First-principles data

Task: estimate the r²SCAN result for GdAg8CuHg14Ga8S32 in P1 (remark: the magnetic order is undecided).
Answer: net magnetization 0.11 μB/atom

Task: estimate the G0W0 with the Bethe-Salpeter equation (from r²SCAN) result for Ga$_{5}$O$_{6}$N in #186.
Answer: calculated E$_{g}$^opt (G0W0+BSE) 4.31 eV, energy of the lowest-lying direct excitonic state at the G₀W₀+BSE level 4.31 eV and calculated exciton binding energy E$_{b}$ accounted for in the optical band gap 0.29 eV

Q: What does r²SCAN give for TmPt in #194?
A: The bulk modulus B$_{0}$ is 116 GPa.

Task: estimate the r²SCAN result for Ni4Cu4GaAl7 in P4mm.
Answer: atomic volume 12.3 Å³ per atom

Q: What does GGA-PBEsol give for Mo$_{2}$GaB$_{2}$ in #59?
A: The G is 161 GPa and the elastic modulus is 400 GPa.

Task: estimate the r²SCAN result for Zr8GeSi7 in Pm.
Answer: atomic volume 17.8 Å³ per atom

Q: What does r²SCAN give for BaYHO$_{2}$ in #123?
A: The atomic volume is 16.4 Å³ per atom.

Q: What does r²SCAN+rVV10 give for KPb$_{2}$BiSe$_{2}$S$_{2}$ in #166?
A: The density ρ is 6.48 g/cc, the E$_{hull}$ (compound itself excluded from the hull) is 10 meV/atom and the atomisation energy per atom is 3.45 eV per atom.

Q: What does r²SCAN give for Lu$_{3}$AlN in #221?
A: The G is 83 GPa and the elastic modulus is 198 GPa.

Task: estimate the r²SCAN result for Nb$_{6}$Si$_{2}$O$_{11}$ in #164.
Answer: G 120 GPa and elastic modulus 305 GPa

Q: What does r²SCAN give for a He interstitial in Lu$_{8}$Al$_{4}$C$_{9}$ in #10 (remark: in a cell of 42 atoms)?
A: The binding energy for single-He insertion is -0.68 eV and the ΔV$_{rel}$(He_i) is 4.0 Å3.

Q: What does r²SCAN give for the (111) surface of Ni3Pd4 in C2/m?
A: The work function Φ is 4.65 eV.

Q: What does a learned potential, on slabs that it relaxed and DFT didn't give for MgPt2O4(OH)F in P63/m?
A: The average surface energy of the equilibrium crystal shape from slabs relaxed with a machine-learned potential rather than DFT is 0.67 J/m², the surface area share of the dominant form in the equilibrium morphology (slabs relaxed by ML potential, not DFT) is 75 %, the Wulff shape flatness (MLIP-relaxed slabs, no DFT relaxation) is 1, the equilibrium crystal shape (ECS) elongation from MLFF-relaxed slabs without DFT relaxation is 2.42 and the Wulff shape sphericity (MLIP-relaxed slabs, no DFT relaxation) is 0.84.

Q: What does r²SCAN give for Sn$_{3}$Ta$_{7}$O$_{20}$ in #15?
A: The formation enthalpy is -2.71 eV per atom.

Q: What does r²SCAN give for the (2 0 1) facet of NaCdAlP$_{2}$ in #10?
A: The E$_{surf}$ is 0.58 J/m².

Q: What does HSE give for HgAl$_{2}$SiSe$_{4}$S$_{2}$ in #81?
A: The calculated minimum direct band gap is 2.47 eV and the calculated band-gap energy (incl. SOC) is 2.20 eV.